Q: What does r2SCAN meta-GGA give for BaSrPt2Ge6 (space group Amm2, orthorhombic) (-1.5% uniaxial strain along [001], other dimensions held) (remark: without LO-TO splitting)?
A: The top zone-centre optical mode is 236 cm⁻¹.

Task: estimate the r2SCAN meta-GGA result for Zn2Hg2SSeTe2 (space group Cmm2, orthorhombic).
Answer: volume per atom 27.9 Å^3/atom

Task: estimate the HSE06 hybrid DFT result for Nb2Re3 (space group C2/m).
Answer: volume per atom 15.7 Å^3/atom

Q: What does PET-OMAD-S (machine-learned potential) give for HfPbO4 (space group Cmmm, orthorhombic)?
A: The lowest Γ-point phonon frequency excluding acoustic modes (imaginary reported as negative) is -46.43 cm⁻¹.

Task: estimate the SevenNet-l3i5 (machine-learned potential) result for SrPdBi2O6 (space group R3, rhombohedral) (remark: without LO-TO splitting).
Answer: top zone-centre optical mode 487 cm⁻¹

Q: What does WC give for La2Ru4ZnGe3 (space group P-4m2, tetragonal)?
A: The electronic density of states near the Fermi level (within about 0.2 eV) is 0.476 states/eV per atom.

Task: estimate the r2SCAN meta-GGA result for LaAlGe2 (space group P-3m1, trigonal).
Answer: volume per atom 23.1 Å^3/atom

Task: estimate the r2SCAN meta-GGA result for Mg2Zn3S4Te (space group R3m).
Answer: lowest Γ-point phonon frequency excluding acoustic modes (imaginary reported as negative) 30.38 cm⁻¹

Q: What does DFT (PBEsol) give for Ni2PbO4 (space group Fd-3m, cubic)?
A: The electronic density of states near the Fermi level (within about 0.4 eV) is 0.522 states/eV per atom, the spin polarisation near the Fermi level is 41.21 % and the maximum atom-resolved spin moment is 0.860 Bohr magnetons.

Q: What does r2SCAN meta-GGA give for In5Ga2P5As2 (space group R3m, rhombohedral) (-1.5% biaxial strain in the (0001) plane) (remark: without LO-TO splitting)?
A: The top zone-centre optical mode is 372 cm⁻¹.

Task: estimate the evGW@r2SCAN result for Al5P2Sb3 (space group C2, monoclinic).
Answer: calculated E_gap 1.98 eV

Task: estimate the DD-r2SCANH result for K3F2Br (space group Immm, orthorhombic).
Answer: calculated E_gap 8.45 eV